Calculated properties

At the rev-vdW-DF2 level, trigonal S7SeVW3 [P3m1] shows an average DOS within approximately ±0.4 eV of the Fermi level of 0.175 states/eV per atom, a spin polarisation of the electronic states near the Fermi level of -17.81 % and a largest atomic spin magnetic moment of 0.687 Bohr magnetons.
At the PET-OMat-S (machine-learned potential) level, monoclinic ordered Ta0.5Nb0.5P [C2] (chemically ordered, C2) shows an enthalpy of formation of -0.96 eV/atom.
According to PBE+D3(BJ), monoclinic hafnium(IV) chloride [P2/c] (uniaxially strained by +2% along [100], zero transverse strain) has an εs of 5.5.
According to PET-OMat-S (machine-learned potential), rhombohedral AlBe2GaIr4 [R-3m] (biaxial ε∥ = +0.8%, (0001) plane) has a ΔE vs. the undeformed cell of 1.906 meV per atom and a direction-averaged in-plane stress σip (positive for tension) of 3.000 GPa.
At the PBEsol level, trigonal Cu2GaO4Sc [P-3m1] (remark: doubtful) shows a directional harmonic mean hole mass ⟨1/mh*⟩⁻¹ of 1.251 m₀, a single-crystal elastic constant C11 of 215.7 GPa, a single-crystal elastic constant C12 of 80.72 GPa, a νH of 0.353 and a longitudinal wave speed cL in a polycrystal of 6.401 km/s.
At the PBE level, cubic caesium lead iodide [Pm-3m] (constrained to the CsPbBr3 lattice) shows a calculated minimum direct band gap of 0.748 eV.
At the EAM (force field) level, orthorhombic CoFeNiPt [Pmmm] (+1.5% [010] uniaxial strain) shows an atomic volume of 11.8 A^3/atom.
At the PET-OMat-S (machine-learned potential) level, rhombohedral Ni3O6S [R3] shows a VRH shear modulus G of 81.15 GPa, an E_VRH of 207.8 GPa, a single-crystal elastic constant C11 of 312.8 GPa, a single-crystal elastic constant C12 of 127.0 GPa, a single-crystal elastic constant C13 of 77.71 GPa and a single-crystal elastic constant C33 of 247.9 GPa.
According to MACE-MPA-0 (machine-learned potential), orthorhombic C3GeSn4 [Amm2] has an enthalpy of formation of 0.71 eV/atom.
According to LDA, tetragonal O6PbSr2Ti [P4/mmm] (remark: doubtful: it includes the strain energy of another functional's geometry) has an enthalpy of formation of -2.71 eV/atom.
At the PET-OMat-S (machine-learned potential) level, PdAs2O6 [P-31m] shows a bulk modulus B0 of 134 GPa.
According to PBEsol, delta-TiH2 [Fm-3m] (+1.2% uniaxial strain along [111]) (remark: without LO-TO splitting) has a maximum zone-center phonon frequency (no LO-TO splitting) of 1329 1/cm.